Simulation summary

We ran mBEEF on Sn5SiGe4 (Cm) (remark: doubtful: it includes the strain energy of another functional's geometry) and found that its formation energy per atom is 0.10 eV per atom.

When Ag substituting for Ti in ZrTiCu (P4/nmm) (1 in 8) is calculated with DFT (PBEsol), the substitution energy is 1.16 eV.

When ScZrSnC (P63mc) is calculated with r2SCAN meta-GGA, the volume is 18.1 Å³/atom.

When InBiS2 (P21/m) is calculated with DFT-LDA, the calculated bandgap is 0.00 eV.

When ScCuOS(101) (P4/nmm) (film thickness 16.5 Å) is calculated with DFT (PBEsol), the ⟨dNN⟩ is 2.122 Å, the geometric slab thickness excluding atomic radii is 17.37 Å and the minimum interatomic distance is 1.977 Å.

When VCr2Pt8(001) (Immm) (film thickness 5.8 Å) is calculated with vdW-DF2, the DOS near EF (about ±0.2 eV) is 0.904 states/eV per atom, the electron spin polarization in an energy window around EF is 35.56 % and the maximum site-projected spin moment is 2.997 Bohr magnetons.

When NbW7 (P4/mmm) is calculated with HSE06 hybrid DFT, the DOS near EF (about ±0.4 eV) is 0.303 states/eV per atom.

When Rb2CrH5 (P4/mmm) is calculated with PBEsol+SOC (remark: not the ground state), the maximum site-projected spin moment is 2.878 Bohr magnetons and the max. abs. orbital moment on a single atom is 0.016 Bohr magnetons.